- bare wurtzite ZnO(10-10), surface Zn atom (bonded to 3 O, and to Cl of the adsorbate; 0.1 Å below the adsorbate-free surface's top heavy atom) beside the adsorbed product of the step TiCl3* → TiCl2* + Cl* (earlier: TiCl4 dissociates at its bond to Cl), coverage 0.75 per nm²: r2SCAN ΔSCF on r2SCAN+rVV10 geometries (remark: its lab check passed, but had no case like this; the product may have lower forms) Zn 2p3/2 binding energy shift relative to the substrate peak 0.98 eV, initial-state Zn 2p3/2 chemical shift referenced to the substrate signal 0.92 eV, screening component of the substrate-referenced zinc 2p3/2 binding-energy shift 0.06 eV